## Na5Li(O2)(SO4)2 (space group I4mm)
r²SCAN results
theoretical minimum direct energy gap: 3.55 eV

## Ta2MgSrBa2O9 (space group P3m1), (10-10) facet
r²SCAN results
E_surf: 1.28 J m-2

## Ir4BiPb3O14 (space group Pmma)
r²SCAN results
enthalpy of formation: -1.10 eV/atom

## SnSO4 (space group Pnma)
r2SCAN+rVV10 results
compression modulus: 30 GPa

## Bi17RhMg18BaNa17 (space group Cm)
r2SCAN+rVV10 results
enthalpy of formation: -0.49 eV/atom

## AlPdBa (space group P2_13)
r²SCAN results
density ρ: 5.40 g/cm3
atomization energy per atom: 3.89 eV/atom
density of states at the Fermi energy: 0.644 per eV per atom

## HgAg2SiSe2S2 (space group C2), (100) facet
the study of adsorption in HSE06 (starting from r2SCAN's structures) results
remark: at this coverage
DFT-HSE06 adsorption energy of atomic hydrogen: 1.21 eV

## Ti2GaAl4Ge (space group C2/m)
PBEsol results
modulus of rigidity: 92 GPa
elastic modulus (E): 218 GPa